DFT results

orthorhombic ordered Ge$_{0.5}$Si$_{0.5}$O$_{2}$ (Cmmm), (0 1 0) slab, film 15.3 angstroms in thickness by r2SCAN+D3(BJ)-ATM → surface energy σ 1.46 J/m²
tetragonal K₂RuCl₄Br₂(100) surface (I4/mmm, #139), t_film = 10.4 Å by vdW-DF-C09 (remark: doubtful: it includes the strain energy of another functional's geometry) → surface energy σ 0.29 J/m²
orthorhombic Ta$_{3}$V$_{2}$Mo$_{3}$ (Immm), (0 1 0) slab, film 11.2 angstroms in thickness by DFT (r2SCAN) → surface energy σ 2.81 J/m²
cubic MgTaRuIr (F-43m), (1 1 0) slab, film 19.8 angstroms in thickness by PET-OMAD-S (machine-learned potential) → surface energy σ 2.33 J/m²
orthorhombic CuGeNO (Pmc2$_{1}$), (1 1 0) slab, film 8.4 angstroms in thickness by DFT (r2SCAN) → surface energy σ 1.40 J/m²
ScO2 (C2/m), (010) surface, 5.0 Å film by r2SCAN+D3(BJ) → surface energy σ 1.85 J/m²
cubic ScAuCuGa (F-43m), (1 1 0) slab, film 6.7 angstroms in thickness by DFT (r2SCAN) → surface energy σ 1.24 J/m²
monoclinic SrYAgSe$_{3}$ (P2$_{1}$/m), (0 1 0) slab, film 8.2 angstroms in thickness by DFT-PBEsol → surface energy σ 0.72 J/m²